LAK + Landauer transport run on Si at the Σ3 (111)[1-10] symmetric tilt grain boundary in bcc Mo, substituting for Mo, 5.82 solute atoms per nm² (remark: the same calculation in r2SCAN missed its lab check on pure metals' clean boundaries) finished: specific resistance added to the clean boundary's = 0.904 fΩ m², specific resistance = 1.71 fΩ m², mean electron reflection probability = 66.5 %, Landauer conductance per area = 0.3893 ×10¹⁵ S/m²